Calculated properties

Crystal, Symmetry, Case, Method, Remark, Result, expt.
fcc Ag, -, -, PBE, -, "Fermi-surface average of v_F 13.88 10⁵ m/s; directionally averaged bare plasma frequency 8.974 eV; bulk resistivity × MFP, directional mean 8.692 10⁻¹⁶ Ω m²", plasma energy = 9 eV
B11 TiAg, P4/nmm, -, PBE, doubtful, Fermi-surface average of v_F 3.537 10⁵ m/s, -
alpha-Ta2C, P-3m1, under an applied pressure of 9 GPa, rev-vdW-DF2, doubtful, Fermi-surface average of v_F 4.285 10⁵ m/s, -
trigonal CuAl2, P-3m1, using the NiAl2 cell parameters, PBE, doubtful, Fermi-surface average of v_F 10.20 10⁵ m/s, -
B2 WMo, -, -, optB88-vdW, doubtful, Fermi-surface average of v_F 6.091 10⁵ m/s, -
B2 CoAl, Pm-3m, "+2.25% uniaxial strain along [110], other dimensions held", BLYP, doubtful, Fermi-surface average of v_F 2.697 10⁵ m/s, -
hcp Re, P63/mmc, -, rev-vdW-DF2, doubtful, Fermi-surface average of v_F 5.039 10⁵ m/s, -
Ni3Si, Pm-3m, "-2.4% uniaxial strain along [110], other dimensions held", PBE, -, "Fermi-surface average of v_F 1.672 10⁵ m/s; ΔE vs. the undeformed cell 8.039 meV per atom; σ (uniaxial, tension positive) -10.05 GPa", -
Co2P, Fm-3m, on the lattice of Ir2P, PBEsol, -, "Fermi-surface average of v_F 3.432 10⁵ m/s; max. atomic spin moment m_s 0.000 Bohr magnetons; directionally averaged bare plasma frequency 4.586 eV; bulk resistivity × MFP, directional mean 9.620 10⁻¹⁶ Ω m²", -
NiAs-type NiS, -, "under uniaxial strain of -2.4% in the [1-100] direction, other dimensions fixed", r²SCAN, doubtful, Fermi-surface average of v_F 3.228 10⁵ m/s, -
hexagonal CuPt, P-6m2, -, PBEsol, -, "Fermi-surface average of v_F 7.246 10⁵ m/s; directionally averaged bare plasma frequency 6.930 eV; basal-plane Drude plasma energy ħω_p 7.642 eV; Drude plasma frequency for light polarized along c 5.223 eV; bulk resistivity × MFP, directional mean 8.032 10⁻¹⁶ Ω m²; basal-plane ρλ 6.840 10⁻¹⁶ Ω m²", -
beta-PdCu, -, (001) in-plane biaxial strain of +2.4%, PBEsol, -, "Fermi-surface average of v_F 3.558 10⁵ m/s; directionally averaged bare plasma frequency 5.850 eV; basal-plane Drude plasma energy ħω_p 5.704 eV; Drude plasma frequency for light polarized along c 6.130 eV; bulk resistivity × MFP, directional mean 8.735 10⁻¹⁶ Ω m²; basal-plane ρλ 9.093 10⁻¹⁶ Ω m²", -
hcp La, P63/mmc, -, r²SCAN+SOC, doubtful, Fermi-surface average of v_F 3.107 10⁵ m/s, -
omega-phase Ti, -, under an applied pressure of 6 GPa, PBE, -, Fermi-surface average of v_F 2.500 10⁵ m/s, -
D022 VAl3, I4/mmm, -2.4% uniaxial strain along [110], r²SCAN, -, "Fermi-surface average of v_F 2.282 10⁵ m/s; ΔE vs. the undeformed cell 8.717 meV per atom; σ (uniaxial, tension positive) -8.330 GPa", -
cubic YSn3, -, -, r²SCAN, -, Fermi-surface average of v_F 7.651 10⁵ m/s, -
rhombohedral HfSeTe, R3m, -, PBE+D3(BJ), -, Fermi-surface average of v_F 2.363 10⁵ m/s, -
NaSn, P4/mmm, -, r²SCAN, -, Fermi-surface average of v_F 9.927 10⁵ m/s, -
NiAgCu2, I4/mmm, -, r²SCAN, -, "Fermi-surface average of v_F 6.185 10⁵ m/s; directionally averaged bare plasma frequency 6.011 eV; basal-plane Drude plasma energy ħω_p 5.761 eV; Drude plasma frequency for light polarized along c 6.484 eV; bulk resistivity × MFP, directional mean 9.233 10⁻¹⁶ Ω m²; basal-plane ρλ 10.11 10⁻¹⁶ Ω m²", -
hcp Cd, -, (10-10) in-plane biaxial strain of -0.75%, r²SCAN, -, "Fermi-surface average of v_F 13.85 10⁵ m/s; directionally averaged bare plasma frequency 7.844 eV; bulk resistivity × MFP, directional mean 12.76 10⁻¹⁶ Ω m²; avg. in-plane stress (+ = tension) -0.779 GPa", -
RhCuTi2, P4/mmm, on the lattice of RhCuAl2, LDA, doubtful, Fermi-surface average of v_F 2.508 10⁵ m/s, -
CsCl-type MgPd, Pm-3m, -1% biaxial strain in the (001) plane, RPBE, doubtful, Fermi-surface average of v_F 6.360 10⁵ m/s; ΔE vs. the undeformed cell -0.878 meV per atom, -
tetragonal Ru2GeSi, P4/mmm, -, PBE, -, Fermi-surface average of v_F 8.346 10⁵ m/s, -
L12 ScGa3, Pm-3m, -, r²SCAN+rVV10, doubtful, Fermi-surface average of v_F 6.327 10⁵ m/s, -
hexagonal RuIr, P-6m2, using the LiIr cell parameters, WC, doubtful, Fermi-surface average of v_F 5.883 10⁵ m/s, -
rhombohedral NiCu, R-3m, using the PtCu cell parameters, WC, -, Fermi-surface average of v_F 2.845 10⁵ m/s; max. atomic spin moment m_s 0.357 Bohr magnetons, -
hexagonal LiPt, P-6m2, -, PBEsol, -, "Fermi-surface average of v_F 8.645 10⁵ m/s; directionally averaged bare plasma frequency 6.833 eV; basal-plane Drude plasma energy ħω_p 8.000 eV; Drude plasma frequency for light polarized along c 3.473 eV; bulk resistivity × MFP, directional mean 9.715 10⁻¹⁶ Ω m²; basal-plane ρλ 7.284 10⁻¹⁶ Ω m²", -
L12 YIn3, -, (001) in-plane biaxial strain of -4.5%, WC, doubtful, Fermi-surface average of v_F 6.451 10⁵ m/s, -
hexagonal TiGe, P63/mmc, -, PBE, doubtful, Fermi-surface average of v_F 2.726 10⁵ m/s, -
rhombohedral InAlNSb, R3m, -, r²SCAN+SOC, doubtful, Fermi-surface average of v_F 5.044 10⁵ m/s, -
Ga-I, -, under an applied pressure of 5 GPa, PBEsol, doubtful, Fermi-surface average of v_F 8.347 10⁵ m/s, -
B2 IrAl, Pm-3m, -, PBE, -, Fermi-surface average of v_F 4.365 10⁵ m/s; isotropic shear modulus μ (Hill approximation) 89.33 GPa; Hill Young's modulus E_H 237.2 GPa; second-order elastic constant C11 301.1 GPa; second-order elastic constant C12 194.3 GPa; second-order elastic constant C44 126.0 GPa, -